First-principles data

amorphous InGaZnO4 with a low mass density of 5.53 g cm⁻³, In atom (bonded to 6 O; to 5 O without the defect; 2.56 Å from the defect) at interstitial H (charge -1; as a hydroxyl; nearest metals Ga at 2.4 Å, In at 2.6 Å, In at 2.7 Å, Ga at 2.7 Å and Ga at 2.9 Å) by LAK on r²SCAN geometries (remark: such values missed their lab check, which had only other elements; a learned potential made the glass; metals trap two of the electrons, and in HSE06 such forms are almost never as stable as charge +1) -> ¹¹⁵In quadrupolar coupling constant C_Q 170 MHz